Simulation summary

Compound & System & Method & Remark & E$_{seg}$^FS (substitutional site in bulk Rh → most stable site on either fracture surface, negative = bound) [eV] \\
\hline
Si at the Σ11 (113)[1$\bar{1}$0] symmetric tilt grain boundary of fcc Rh & solute coverage of one atom per 0.84 nm² & DFT (r2SCAN) & not checked against measurements & -0.85 \\